First-principles data

free-standing Hf0.5Zr0.5O2 slab (parent phase: polar orthorhombic Pca21, orientation: (011), cation layers: 8), polarization along the c axis, alternating Hf/Zr layers, coverage of 3 HCl per 37 Å² on each surface | r²SCAN+rVV10 (remark: not checked against measurements; it may have no barrier to the lower form; only metastable) | interlayer relaxation between cation layers 7 and 8 relative to the bulk (numbered from the positive polar surface): 0.7 %